* SrO2 [I4/mmm]: r²SCANh magnetic moment 0.00 μB per atom
* ordered ReSe₁.₅S₀.₅ [P-1]: r²SCAN+rVV10 magnetic moment 0.00 μB per atom
* MnSn [P6/mmm]: DFT-r2SCAN magnetic moment 0.00 μB per atom
* Sn₃WO₆ [P6₃]: r²SCAN+rVV10 magnetic moment 0.00 μB per atom
* Y10Ge3Bi3 [P-62m]: DFT-r2SCAN (remark: the magnetic order is undecided) magnetic moment 0.00 μB per atom
* SrMg₅Si₂ [Immm]: DFT-r2SCAN magnetic moment 0.00 μB per atom
* Y5BiP4 [I4/m]: r²SCAN+rVV10 magnetic moment 0.00 μB per atom
* Ag₂HgSe₂ [C2/m]: r²SCAN+rVV10 magnetic moment 0.00 μB per atom
* ordered Sb₂Se₁.₅S₁.₅ [R3m]: HSE06+D3 magnetic moment 0.00 μB per atom
* LaN2 [C2/c]: rev-vdW-DF2 magnetic moment 0.00 μB per atom
* Ti₃GaO [Cmcm]: r²SCAN+rVV10 magnetic moment 0.00 μB per atom
* Sr₆HfO₈ [Fm-3m]: DFT-HSE06 magnetic moment 0.00 μB per atom
* Na₅AlO₄ [Pbca]: r²SCAN0 magnetic moment 0.00 μB per atom
* Y₃Ti₂N₄ [C2/m]: DFT-r2SCAN magnetic moment 0.00 μB per atom
* VFeAs₂ [Pmc2₁]: DFT-r2SCAN magnetic moment 0.00 μB per atom
* Ce₃SbAs₂ [Immm]: r²SCAN+rVV10 (remark: the magnetic order is undecided) magnetic moment 0.00 μB per atom